{"compound": "zinc-blende MgTe", "system": "-3% uniaxial strain parallel to [111]", "method": "TASK", "median energy of the optical transitions [eV]": 7.184}
{"compound": "AlCdF5", "space_group": "Immm", "method": "PBEsol", "median energy of the optical transitions [eV]": 14.31}
{"compound": "LiICl2", "space_group": "P6_3/mmc", "method": "TASK", "median energy of the optical transitions [eV]": 8.795}
{"compound": "NbCuO3", "space_group": "P2_1/c", "system": "(001) plane strained biaxially by +1%", "method": "PBEsol", "median energy of the optical transitions [eV]": 3.116, "energy relative to the unstrained cell [meV/atom]": 1.540, "mean in-plane stress, positive in tension [GPa]": 2.353}
{"compound": "Ca5B3O9F", "space_group": "Cm", "system": "+6.75% shear strain between [100] and [010]", "method": "LAK", "median energy of the optical transitions [eV]": 11.22}
{"compound": "Sc6TeO12", "space_group": "R-3", "system": "pressure: 4 GPa", "method": "TM", "median energy of the optical transitions [eV]": 8.266}
{"compound": "2H beta-GaSe", "method": "TASK", "median energy of the optical transitions [eV]": 5.984}
{"compound": "HBr3", "space_group": "P2_1/m", "method": "rev-vdW-DF2", "median energy of the optical transitions [eV]": 4.753}